Relaxed structures from a DFT study of P on Si's site next to Si on Hf's site in HfSiO4 (I41/amd)

They can include metastable forms, forms that only their symmetry keeps from distorting, and reference structures, such as a clean host or a free molecule. Many lattices were held, and may come from another functional. Learned potentials proposed many of the starting structures, and made any amorphous part.

A supercell with the defect (29 Hf, 120 O, 1 P and 30 Si atoms, charge +1), relaxed in r2SCAN:
180
Lattice="9.8718 3.2906 8.9562 3.2906 -9.8718 -8.9562 -3.2906 9.8718 -8.9562" pbc="T T T"
O 0.001 0.455 -16.757
P 0.001 1.628 -15.728
O 1.207 -1.6 -15.263
O 1.239 1.639 -14.863
Hf 3.251 1.648 -14.248
O 3.245 -0.409 -13.774
O 0 3.457 -13.033
Si 3.288 -1.626 -12.692
O 2.104 -4.929 -12.271
O 4.302 1.644 -12.309
O 1.769 1.707 -12.251
Si 0.001 1.883 -12.135
O 2.082 -1.645 -11.606
O 4.506 -1.625 -11.616
Si 3.32 -4.931 -11.189
Si 3.095 1.656 -11.217
Hf -0.006 4.995 -11.146
O 6.542 0.435 -10.798
O 0.001 0.555 -10.804
O 6.534 2.857 -10.795
O -0.002 2.877 -10.689
O 3.303 -6.147 -10.101
O 3.306 -3.718 -10.107
O 3.175 0.438 -10.138
O 3.18 2.86 -10.125
Hf 3.292 -8.234 -9.749
Hf 3.284 -1.641 -9.712
Si 6.56 1.645 -9.712
Hf 3.286 4.936 -9.702
Si 0 1.644 -9.585
O 5.362 -1.65 -9.294
O 1.214 -1.606 -9.289
O 5.36 4.936 -9.32
O -1.214 4.959 -9.269
O 1.208 4.961 -9.272
O 5.375 -4.936 -8.623
O 1.218 1.636 -8.556
O 5.345 1.63 -8.638
O 7.784 1.642 -8.637
O -1.222 8.226 -8.625
Hf 3.294 -4.934 -8.19
Si 6.575 -1.65 -8.212
Hf 3.298 1.638 -8.198
Si 0 4.947 -8.183
Si 6.568 4.933 -8.235
O 3.29 -7.07 -7.806
O 3.281 -2.89 -7.779
O 3.299 -0.448 -7.791
O 3.309 3.717 -7.793
O 3.309 6.148 -7.789
O 6.534 3.711 -7.165
O 6.535 6.152 -7.161
O 6.57 -2.866 -7.131
O 6.577 -0.436 -7.132
O 0.008 3.723 -7.116
O 0.004 6.159 -7.109
Hf 6.575 -4.938 -6.713
Si 3.284 -1.666 -6.711
Hf -0.001 1.644 -6.658
Hf 6.592 1.641 -6.724
Si 3.315 4.932 -6.709
Hf -0.005 8.233 -6.716
O 2.082 -5.071 -6.272
O 4.494 -5.069 -6.274
O 2.086 1.637 -6.281
O 4.519 1.639 -6.3
O 8.667 1.687 -6.31
O 2.075 8.228 -6.303
O 4.511 8.228 -6.303
O 8.634 4.926 -5.906
O 2.071 -1.676 -5.625
O 4.495 -1.681 -5.625
O 8.66 -1.643 -5.633
O 2.108 4.93 -5.62
O 4.537 4.93 -5.625
Hf 6.622 4.934 -5.292
Si 3.287 -5.149 -5.174
Hf 6.584 -1.647 -5.221
Si 3.309 1.632 -5.217
Si 9.874 1.748 -5.198
Hf 0.022 4.949 -5.208
Si 3.293 8.226 -5.228
O 6.54 -6.165 -4.815
O 6.561 -3.732 -4.814
O -0.003 0.424 -4.795
O 6.583 0.436 -4.819
O 0.007 2.862 -4.799
O 6.635 2.875 -4.823
O 0.013 7.027 -4.809
O 6.614 6.993 -4.816
O 9.876 0.482 -4.154
O 3.284 -3.89 -4.127
O 9.86 -3.709 -4.134
O 3.3 0.408 -4.144
O 3.321 2.852 -4.139
O 9.874 2.942 -4.098
O 3.314 7.009 -4.146
O 3.275 9.443 -4.148
Si 6.557 -4.946 -3.734
Hf 3.28 -1.674 -3.75
Hf 9.883 -1.611 -3.73
Si 0.001 1.644 -3.726
Si 6.599 1.655 -3.744
Hf 3.352 4.933 -3.722
Si 6.591 8.21 -3.734
O 5.569 4.931 -3.353
O 1.195 -1.665 -3.318
O 5.357 -1.661 -3.319
O 7.795 -1.639 -3.321
O 1.254 4.936 -3.307
O 8.104 4.997 -3.296
O 5.341 -4.953 -2.65
O 7.772 -4.942 -2.658
O 1.218 1.647 -2.654
O 7.803 1.641 -2.655
O 5.381 1.661 -2.669
O 5.375 8.215 -2.655
O 7.807 8.207 -2.65
Hf 9.877 1.69 -2.278
Si 6.777 4.944 -2.263
Hf 9.853 -4.92 -2.248
Si 6.578 -1.646 -2.241
Hf 3.311 1.641 -2.249
Hf 3.291 8.227 -2.247
O 3.279 -2.846 -1.836
O 9.884 -2.839 -1.825
O 3.285 -0.432 -1.838
O 9.889 -0.403 -1.835
O 3.332 3.728 -1.835
O 3.329 6.147 -1.837
O 6.576 -2.862 -1.161
O 6.579 -0.428 -1.164
O 6.701 3.729 -1.183
O 6.688 6.149 -1.171
O 6.572 10.29 -1.158
Si 9.883 -1.618 -0.751
Hf 6.597 1.649 -0.76
Si 3.286 -1.629 -0.746
Si 3.307 4.939 -0.749
Hf 6.576 8.217 -0.745
O 4.516 1.652 -0.366
O 11.087 -4.941 -0.342
O 2.078 1.649 -0.34
O 8.666 1.689 -0.339
O 4.502 8.225 -0.335
O 4.504 -1.654 0.325
O 8.663 -1.623 0.324
O 11.097 -1.633 0.341
O 4.523 4.948 0.322
O 8.654 4.93 0.401
Hf 6.585 -1.643 0.744
Si 3.309 1.649 0.72
Si 9.873 1.656 0.749
Hf 6.573 4.934 0.757
Hf 6.576 11.485 0.759
O 6.577 0.436 1.159
O 6.555 2.865 1.161
O 6.58 7.012 1.163
O 6.579 9.439 1.167
O 3.339 0.429 1.793
O 9.873 0.431 1.822
O 3.341 2.868 1.795
O 9.867 2.858 1.848
Hf 9.873 -1.649 2.236
Si 6.557 1.648 2.241
Si 6.587 8.225 2.25
O 5.351 4.942 2.66
O 7.784 4.939 2.678
O 5.336 1.645 3.329
O 7.764 1.651 3.331
O 7.805 8.234 3.327
Hf 9.846 1.633 3.736
Si 6.562 4.946 3.744
O 9.874 -0.446 4.142
O 6.546 3.725 4.818
Hf 6.52 1.648 5.233
O 8.622 1.64 5.642
O 8.654 4.934 6.302
Si 9.846 1.634 6.717
O 9.861 2.85 7.802
